Simulation summary

Compound & Space group & Theory & V/N [A^3/atom] \\
\hline
Fe$_{2}$Mn$_{3}$Ge$_{3}$ & P6$_{3}$/mcm & MACE-MPA-0 (machine-learned potential) & 13.4 \\